First-principles data

Within HSE06 on r2SCAN geometries, the γ-line for a rigid shift of 1/2[1-10] on the (111) plane of silicon carbide (SiC) [F-43m] (shuffle set, normal strain of +3% (positive = tensile), energies as enthalpies at that constant normal stress) (remark: not checked against measurements) is found to have an unstable SFE with both in-plane and out-of-plane relaxation of 3750 mJ/m². The γ-line for a rigid shift of 1/2[1-10] on the (111) plane of gallium antimonide (GaSb) [F-43m] (shuffle set, p = 2×10²⁰ cm⁻³) was studied in HSE06 on r2SCAN geometries (remark: not checked against measurements; the cell has little or no gap), where its γ<sub>usf</sub> with in-plane atomic positions held fixed and relaxation along the plane normal equals 1080 mJ/m². Within HSE06 on r2SCAN geometries, the γ-line for a rigid shift of 1/3[-12-10] on the (10-10) plane of zinc oxide (ZnO) [P6<sub>3</sub>mc] (interplanar spacing 1.87 Å at the slip plane, free-hole concentration 10×10²⁰ cm⁻³) (remark: not checked against measurements; the cell has little or no gap) is found to have a γ<sub>usf</sub> with in-plane atomic positions held fixed and relaxation along the plane normal of 1209 mJ/m². Within RPBE on r2SCAN geometries, slip by 1/2[1-11] on (110) in WSi2 [I4/mmm] (between atomic planes 2.34 Å apart, under 3% tensile strain along the plane's normal, counting the work against that constant stress) (remark: not checked against measurements) is found to have an unstable SFE with both in-plane and out-of-plane relaxation of 1501 mJ/m². Within HSE06 on r2SCAN geometries, the γ-line for a rigid shift of 1/2[1-10] on the (110) plane of zinc telluride (ZnTe) [F-43m] (remark: not checked against measurements) is found to have an unstable SFE with both in-plane and out-of-plane relaxation of 556 mJ/m². The γ-line for a rigid shift of 1/2[1-10] on the (111) plane of indium phosphide (InP) [F-43m] (shuffle-type slip, both in-plane axes elongated by 2%) was studied in PBEsol on r2SCAN geometries (remark: not checked against measurements), where its unstable SFE with both in-plane and out-of-plane relaxation equals 840 mJ/m². The γ-line for a rigid shift of 1/6[11-2] on the (111) plane of silicon (Si) [Fd-3m] (glide set, on the plane adjacent to a pre-existing intrinsic stacking fault, as in twinning) was studied in LDA on r2SCAN geometries (remark: not checked against measurements), where its unstable stacking-fault energy with the perfect crystal as zero, atoms relaxed only normal to the slip plane equals 1794 mJ/m² and its γ at the end point of the slip curve, zero at the perfect crystal, atoms relaxed only perpendicular to the slip plane equals 20.6 mJ/m². Within RPBE on r2SCAN geometries, slip on (011) with slip vector [100] in molybdenum disilicide (MoSi<sub>2</sub>) [I4/mmm] (interlayer gap 0.98 Å at the cut, equibiaxial compressive strain of 2% within the slip plane) (remark: not checked against measurements) is found to have a γ<sub>usf</sub> with in-plane atomic positions held fixed and relaxation along the plane normal of 1992 mJ/m². Slip by 1/6[11-2] on (111) in Ru [Fm-3m] was studied in LDA on r2SCAN geometries (remark: not checked against measurements), where its γ<sub>usf</sub> with in-plane atomic positions held fixed and relaxation along the plane normal equals 619 mJ/m² and its generalized stacking fault energy (GSFE) at the end of the slip path, relaxed only normal to the fault plane equals -601 mJ/m². The γ-line for a rigid shift of 1/2[1-10] on the (111) plane of cadmium telluride (CdTe) [F-43m] (shuffle set, normal strain of +3% (positive = tensile), energies as enthalpies at that constant normal stress) was studied in r²SCAN (remark: not checked against measurements), where its unstable SFE with both in-plane and out-of-plane relaxation equals 448 mJ/m² and its normalized displacement at the GSFE curve maximum, with sideways relaxation also allowed equals 0.5. Within PBEsol on r2SCAN geometries, slip by 1/6[11-2] on (111) in Ir3Ta [Pm-3m] (between atomic planes 2.25 Å apart) (remark: not checked against measurements) is found to have a γ<sub>usf</sub> with in-plane atomic positions held fixed and relaxation along the plane normal of 983 mJ/m² and a generalized stacking fault energy (GSFE) at the end of the slip path, relaxed only normal to the fault plane of 904 mJ/m². Within PBEsol on r2SCAN geometries, the γ-line for a rigid shift of 1/2[1-10] on the (111) plane of rhodium (Rh) [Fm-3m] (remark: not checked against measurements) is found to have an unstable SFE with both in-plane and out-of-plane relaxation of 522 mJ/m². Within r²SCAN, the γ-line for a rigid shift of 1/6[11-2] on the (111) plane of boron arsenide (BAs) [F-43m] (glide-set plane, p-type with a carrier density of 10×10²⁰ cm^-3) (remark: not checked against measurements) is found to have a γ<sub>usf</sub> with in-plane atomic positions held fixed and relaxation along the plane normal of 2142 mJ/m², a position of the unstable stacking fault as a fraction of the slip vector (normal relaxation only) of 0.5, a maximum restoring stress, relaxation along the plane normal only of 33.47 GPa and a generalized stacking fault energy (GSFE) at the end of the slip path, relaxed only normal to the fault plane of 55.9 mJ/m². The γ-line for a rigid shift of 1/2[1-11] on the (110) plane of ruthenium aluminide (RuAl) [Pm-3m] was studied in RPBE on r2SCAN geometries (remark: not checked against measurements), where its unstable SFE with both in-plane and out-of-plane relaxation equals 894 mJ/m². Within PBEsol on r2SCAN geometries, the γ-line for a rigid shift of 1/6[11-2] on the (111) plane of gallium phosphide (GaP) [F-43m] (glide set, free-electron concentration of 2×10²⁰ cm⁻³) (remark: not checked against measurements) is found to have a γ<sub>usf</sub> with in-plane atomic positions held fixed and relaxation along the plane normal of 1404 mJ/m² and a generalized stacking fault energy (GSFE) at the end of the slip path, relaxed only normal to the fault plane of 35.8 mJ/m². Within PBEsol on r2SCAN geometries, slip by 1/3[2-1-10] on (0001) in InN [P63mc] (in the shuffle set) (remark: not checked against measurements) is found to have an unstable SFE with both in-plane and out-of-plane relaxation of 1365 mJ/m².